Calculated properties

## GeSi2C2Sn [P3m1, trigonal], In_Si (site 2 of 4), site fraction 1/12
r2SCAN meta-GGA results
substitutional energy: 1.60 eV

## YRu3Al2 [P6/mmm, hexagonal], Sb_Al, site fraction 1/12
MACE-MPA-0 (machine-learned potential) results
substitutional energy: 0.69 eV

## In2NAs [P3m1, trigonal], O_N, site fraction 1/9
DFT (PBEsol) results
substitutional energy: -2.37 eV

## TaNbO5 [Pm, monoclinic], N_O (next to 2 Ta), site fraction 1/20
DFT (PBEsol) results
substitutional energy: 5.29 eV

## coesite (silica), Ga_Si (site 2 of 2), site fraction 1/8
SevenNet-l3i5 (machine-learned potential) results
substitutional energy: 5.26 eV

## SrSi2 [P4132], Al substituting for Si, 1 in 16
DFT-LDA results
remark: doubtful: it includes the strain energy of another functional's geometry
substitutional energy: 0.18 eV

## ordered W0.5Mo0.5S2 [P-6m2, hexagonal], Ta_W, site fraction 1/4
LAK results
remark: doubtful: it includes the strain energy of another functional's geometry
substitutional energy: -0.85 eV

## ordered In0.75Al0.25N [Cm, monoclinic], Si_N (site 3 of 4), site fraction 1/16
r2SCAN meta-GGA results
remark: doubtful: it includes the strain energy of another functional's geometry
substitutional energy: 4.29 eV